When CH3NH(ads) → CH3N(ads) + H(ads) on Al-terminated NiAl(100) is calculated with RPBE//rev-vdW-DF2 (remark: not checked against measurements), the surface reaction energy ΔE, each adsorbate in its own cell is 0.34 eV. We ran optB88-vdW//rev-vdW-DF2 on the reaction Cu(C2H4)* → Cu* + C2H4* on Al/Cu-terminated θ-CuAl2(101) (remark: this method puts whole depositions too far uphill) and found that its surface reaction energy ΔE, each adsorbate in its own cell is 0.00 eV. When the reaction TiCpCl2* → TiCpCl* + Cl* on Si/Ti-terminated Ti5Si3(0001) is calculated with r²SCAN+rVV10//rev-vdW-DF2 (remark: this method puts whole depositions too far uphill; run without spin, with rev-vdW-DF2's change with spin added; the program warned about an electronic state; an adsorbate's ring lies on the surface, and has nearly left its metal), the surface reaction energy ΔE, each adsorbate in its own cell is -0.71 eV. We ran RPBE//rev-vdW-DF2 on the reaction HCOOH* → HCO* + OH* on Ru(10-15) precovered with 1.2 dmpd per nm² (1.69 nm² cell, dmpd: 2,4-dimethylpentadienyl) (remark: not checked against measurements) and found that its surface reaction energy ΔE, each adsorbate in its own cell is -0.79 eV.